compound, space group, system, theory, remark, formation energy from the elements [eV per atom]
Ta2PAsS6, Cm, -, DFT-PBE, doubtful: it includes the strain energy of another functional's geometry, -0.45
Pd₂LiSb, "Fm-3m, no. 225", -, rev-vdW-DF2, -, -0.49
ReWS₂Se₂, -, two-dimensional crystal, PET-OMat-S (machine-learned potential), -, -0.48
MgTaNbO6, P-421m, -, DFT-PBE, doubtful: it includes the strain energy of another functional's geometry, -2.74
Hg₅STe₄, "R3m, no. 160", -, DFT (LDA), -, -0.13
HgCd₅Te₆, "P3m1, no. 156", -, LAK, doubtful: it includes the strain energy of another functional's geometry, -0.48
TaScO₄, "I-4m2, no. 119", -, DFT (LDA), -, -3.56
Ti₂HfGeO₈, "Pm, no. 6", -, SevenNet-l3i5 (machine-learned potential), -, -2.74
Co₆ZrGe₃Si₃, "P-6m2, no. 187", -, PW91, doubtful: it includes the strain energy of another functional's geometry, -0.34
SnInAgMg, "F-43m, no. 216", -, DFT-PBEsol, -, 0.01
HfZrGe2O8, P2, -, DFT-r2SCAN, doubtful: it includes the strain energy of another functional's geometry, -2.72
SnNi₂, "P6₃/mmc, no. 194", -, DFT-PBEsol, -, -0.21